Within vdW-DF2, GaH₁₂NSn₃ (#160) (remark: without LO-TO splitting) is found to have a highest Γ-point phonon frequency of 1891 cm⁻¹.

NbP₄ (#15) was studied in DFT (PBEsol) (remark: without LO-TO splitting), where its highest Γ-point phonon frequency equals 490 cm⁻¹.

Within DFT (PBEsol), Mg2HfZr7Zn2 (I4mm) (+3% uniaxial strain along [001], other dimensions held) (remark: without LO-TO splitting) is found to have a highest Γ-point phonon frequency of 221 cm⁻¹.

K5H4F (R-3m) was studied in r²SCAN+D3(BJ) (remark: without LO-TO splitting), where its highest Γ-point phonon frequency equals 830 cm⁻¹.

Hg4ZnS2Te3 (R3m) was studied in Stillinger-Weber (force field) (remark: without LO-TO splitting), where its highest Γ-point phonon frequency equals 330 cm⁻¹.

ReO3-type O₃W (strained +4.5% in shear between [001] and [110]) was studied in HSE06 hybrid DFT (remark: without LO-TO splitting), where its highest Γ-point phonon frequency equals 604 cm⁻¹.

MgPbYZn₂ (#119) was studied in HSEsol (remark: without LO-TO splitting), where its highest Γ-point phonon frequency equals 265 cm⁻¹.

ordered Cd₀.₅Hg₀.₅Se (#8) ((001) plane strained biaxially by -1.5%) was studied in r2SCAN meta-GGA (remark: without LO-TO splitting), where its highest Γ-point phonon frequency equals 185 cm⁻¹.

Within GAM, NaRbSb₂Zn₂ (#164) (remark: without LO-TO splitting) is found to have a highest Γ-point phonon frequency of 182 cm⁻¹.

C₄CaY (#65) was studied in r2SCAN meta-GGA (remark: without LO-TO splitting), where its highest Γ-point phonon frequency equals 1817 cm⁻¹.

ordered Zr₀.₅Ti₁.₅Ge (#107) was studied in DFT (PBEsol) (remark: without LO-TO splitting), where its highest Γ-point phonon frequency equals 318 cm⁻¹.

GaN₄Sc₂Y (#25) was studied in DFT (PBEsol) (remark: without LO-TO splitting), where its highest Γ-point phonon frequency equals 625 cm⁻¹.

Within PET-OMat-S (machine-learned potential), Nb₂V (#164) (remark: without LO-TO splitting) is found to have a highest Γ-point phonon frequency of 177 cm⁻¹.

AlI₆Rh (#5) was studied in rVV10 (remark: without LO-TO splitting), where its highest Γ-point phonon frequency equals 237 cm⁻¹.

Within MACE-MPA-0 (machine-learned potential), SrAuSn (P63/mmc) (remark: without LO-TO splitting) is found to have a highest Γ-point phonon frequency of 134 cm⁻¹.

Mg₄SSe₂Te (#115) was studied in PET-OMAD-S (machine-learned potential) (remark: without LO-TO splitting), where its highest Γ-point phonon frequency equals 324 cm⁻¹.

Bi₂Ge₂S₂Te₃ (#160) was studied in r²SCAN+rVV10 (remark: without LO-TO splitting), where its highest Γ-point phonon frequency equals 241 cm⁻¹.

GeLaNPd (#129) was studied in DFT (PBEsol) (remark: without LO-TO splitting), where its highest Γ-point phonon frequency equals 635 cm⁻¹.

Within HSE06+D3, AgAuN₄Te₂ (#2) (uniaxial strain ε = -0.75% along [010]) (remark: without LO-TO splitting) is found to have a highest Γ-point phonon frequency of 2549 cm⁻¹.

Within DFT (PBEsol), 2H-ScCuO2 (P63/mmc) (+2.25% shear strain between [0001] and [11-20]) (remark: without LO-TO splitting) is found to have a highest Γ-point phonon frequency of 740 cm⁻¹.

Within HSE12s, LaNaO₆Sn₂ (#146) (remark: doubtful; without LO-TO splitting) is found to have a highest Γ-point phonon frequency of 803 cm⁻¹.

AgInSr (#44) ((001) plane strained biaxially by -1.5%) was studied in PET-OMAD-S (machine-learned potential) (remark: without LO-TO splitting), where its highest Γ-point phonon frequency equals 141 cm⁻¹.

AlAs₂In₃Sb₂ (#156) was studied in DFT (PBEsol) (remark: without LO-TO splitting), where its highest Γ-point phonon frequency equals 329 cm⁻¹.

Cu₄MgTi (#216) (at the lattice parameters of MgHfCu₄) was studied in r2SCAN meta-GGA (remark: without LO-TO splitting), where its highest Γ-point phonon frequency equals 311 cm⁻¹.